Formula; Symmetry; Theory; Percent change of axes for 1 percent of volume (a); Percent change of axes for 1 percent of volume (c)
magnesium vanadium oxide MgV2O4; I4_1/a, tetragonal; r2SCAN+U; 0.34; 0.32